Simulation summary

At the DFT-HSE06 level, interstitial Ag in tetragonal PbTiO3 (space group P4mm) (remark: a further charge may be stable; a lower state may be missing; this method missed its lab check) shows a highest stable charge of 3 e and a lowest stable charge of 0.00 e.
According to DD-RSH-CAM, a Pd atom occupying a Zn lattice site in magnesium zinc selenide (MgZn3Se4) (space group No. 215) (ordered phase of the alloy) has a highest stable charge of 1 e and a lowest stable charge of -1 e.
According to DFT-HSE06, a Sn atom occupying an Al lattice site in indium aluminum phosphide (InAl3P4) (space group No. 215) (ordered phase of the alloy) (remark: a lower state may be missing; a further charge may be stable; this method missed its lab check) has a highest stable charge of 1 e and a lowest stable charge of 0.00 e.
According to DFT-HSE06, a Bi atom occupying an In lattice site in indium aluminum arsenide (In3AlAs4) (space group No. 215) (ordered phase of the alloy) (remark: a charge may not be stable) has a highest stable charge of 2 e.